First-principles data

compound	method	spacing [Å]
Rh(001) coating on spinel-structured MgGa2O4(001)	r2SCAN+rVV10	2.20
Au(001) coating on rutile-structured SnO2(110)	r2SCAN+rVV10	1.82
Co(0001) coating on rutile-structured SnO2(110)	r2SCAN+rVV10	1.50
Nb(110) on SrF2(110) (fluorite structure)	r2SCAN+rVV10	2.39